Calculated properties

the ligand-exchange pathway from RhF6 + AlH3 to RhHF5 + AlH2F in the gas phase was studied in ωB97X-D3(BJ), where its r(Rh–F) of the reacting bond in the first reactant equals 1.81 angstrom, its first-reactant Mayer bond order for the Rh–F bond that undergoes reaction equals 0.90, its first reactant's Hirshfeld charge on rhodium equals 1.05 e, its length of the aluminum–hydrogen bond that reacts in the second reactant equals 1.59 angstrom, its Mayer bond order of the second reactant's reacting aluminum–hydrogen bond equals 0.95 and its q_Hirshfeld(Al) in reactant 2 equals 0.49 e.